Y2PdGa in P4/mmm, No. 123, silicon incorporated on the gallium sublattice, 1 of 8 replaced by DFT (PBEsol) -> energy of substitution -0.02 eV
BaP2O4H4 in Ccce, F substituting for O, 1 in 16 by r²SCAN+D3(BJ) -> energy of substitution 1.68 eV
Ru2PtAg in R3m, (11-20) surface, 8.1 Å film by DFT (r2SCAN) -> mean distance to the closest neighbouring atom 2.600 Å, film thickness measured between the outermost atomic centers 7.205 Å, smallest interatomic separation 2.492 Å
Ti3GaC in C2/m, No. 12 by MS1 -> N(E) within ~0.4 eV of EF 0.696 states/eV per atom
cesium magnesium tribromide in P63/mmc, No. 194 by MS-PBEl -> ΔEf -1.74 eV/atom
CoPtSi in F-43m, No. 216, (110)-oriented surface, thickness t = 9.6 Å by MS-B86bl (remark: doubtful: it includes the strain energy of another functional's geometry) -> E_surf 2.12 J/m^2
Cu3SbTe2Se2 in C2, No. 5 by DFT (r2SCAN) -> N(E) within ~0.4 eV of EF 0.361 states/eV per atom
europium(II) hydride in Pnma, No. 62, (001)-oriented surface, thickness t = 3.5 Å by MACE-MPA-0+D3(BJ) (machine-learned potential) -> E_surf 0.90 J/m^2
RuCo2PtAl4, (11-20) film, about 8 Å thick ({110} on the underlying cubic axes) by DFT (r2SCAN) -> E_vac − EF 4.91 eV
perovskite-type cadmium metagermanate, (100)-oriented surface, thickness t = 10.6 Å by hybrid DFT (HSE06) (remark: doubtful: the cells may differ in a second way, such as a distortion that only some of them made, so their differences needn't come from the stated change) -> E_surf 0.78 J/m^2
SnPb2O4 in P1, No. 1 by hybrid DFT (HSE06) -> calculated band gap 2.85 eV
La2Pd4InAl3 in C222, No. 21, neutral indium on the lanthanum site, supercell of 30 atoms by DFT (PBEsol) -> N(E) within ~0.4 eV of EF 0.592 states/eV per atom
Mg3SeTe2 in Cc, No. 9, (010)-oriented surface, thickness t = 13.3 Å by hybrid DFT (HSE06) -> mean distance to the closest neighbouring atom 2.620 Å, film thickness measured between the outermost atomic centers 11.54 Å, smallest interatomic separation 2.500 Å
Ba2SrNBi in P4/mmm, No. 123, neutral missing strontium atom, supercell of 30 atoms by DFT (PBEsol) (remark: doubtful) -> M_tot per cell 0.500 μB, max. atomic spin moment ms 0.193 μB
Ir4PtAl5 in P4/mmm by DFT (PBEsol) -> second-order elastic constant C33 270.5 GPa, second-order elastic constant C44 118.5 GPa, ν_VRH 0.313, polycrystalline longitudinal sound velocity 5.240 km/s, aggregate shear-wave velocity VS 2.736 km/s, Debye temperature (elastic) 381.8 K
NaCl-type gadolinium bismuthide, (001)-oriented surface, thickness t = 15.7 Å by hybrid DFT (HSE06) -> calculated band gap 0.00 eV
SrPdNiSb2 in P4/nmm, No. 129, neutral nickel on the palladium site, supercell of 30 atoms by rMS-RPBEl -> N(E) within ~0.4 eV of EF 0.544 states/eV per atom
BaZn2GeSi in I4mm, No. 107, neutral missing germanium atom, 25-site supercell, all Δμ = 0 relative to the elemental phases by DFT (PBEsol) -> energy of formation 1.76 eV
Zr15C11NO3 in Cm by DFT (PBEsol) -> N(E) within ~0.4 eV of EF 0.298 states/eV per atom
Nb2Co2In in P4/mbm, (100) surface, 7.0 Å film by PET-OMat-S (machine-learned potential) -> E_surf 1.94 J/m^2
rock-salt indium(III) arsenide in Fm-3m, No. 225, tantalum incorporated on the indium sublattice, 1 of 16 replaced by hybrid DFT (HSE06) (remark: doubtful) -> energy of substitution -0.46 eV
Sc2Ge in P4/nmm by PET-MAD-S 1.6 (machine-learned potential) -> cell volume per atom 20.9 Å³/atom
CaP4 in P21/c, No. 14 by hybrid DFT (HSE06) -> a-axis lattice constant 5.735 Å, b 5.232 Å, c lattice constant 7.790 Å
LiHAlPO5 in P-1, No. 2, neutral lithium on the aluminum site (site 1 of 2), supercell of 36 atoms by r²SCAN+rVV10 -> M_tot per cell 2 μB, max. atomic spin moment ms 0.242 μB
Rb3O4F in I4/mmm, No. 139, (100)-oriented surface, thickness t = 6.1 Å by DFT (PBEsol) -> N(E) within ~0.2 eV of EF 1.671 states/eV per atom
CaB2H8 in P42/m, neutral Li interstitial, 44-atom cell, from the pure elements by vdW-DF3-opt2 -> energy of formation 0.85 eV
YAgTe2O8 in I-4, No. 82, niobium incorporated on the tellurium sublattice (site 1 of 2), 1 of 8 replaced by optB86b-vdW (remark: doubtful: it includes the strain energy of another functional's geometry) -> energy of substitution -5.97 eV
Cs2Cd2OSe2 in C2/m, No. 12, (010)-oriented surface, thickness t = 6.5 Å by DFT (r2SCAN) -> E_vac − E_CBM 2.45 eV
MAX-phase Ti2AlN, (10-10)-oriented surface, thickness t = 10.3 Å by DFT (r2SCAN) -> mean distance to the closest neighbouring atom 2.222 Å, film thickness measured between the outermost atomic centers 9.239 Å, smallest interatomic separation 2.007 Å
RbMnVCl6 in P312, No. 149, (11-20)-oriented surface, thickness t = 12.6 Å by DFT-LDA (remark: doubtful: it includes the strain energy of another functional's geometry) -> E_surf 0.36 J/m^2
In4AlPAs4 in I-4m2, Si substituting for As (next to 2 Al and 2 In), 1 in 12 by DFT (PBEsol) (remark: doubtful: it relaxed to a cell whose proportions differ from the given one's by over 8%) -> energy of substitution 1.70 eV
MgHfRhGa in F-43m, No. 216, neutral missing gallium atom, supercell of 32 atoms by hybrid DFT (HSE06) -> N(E) within ~0.4 eV of EF 0.408 states/eV per atom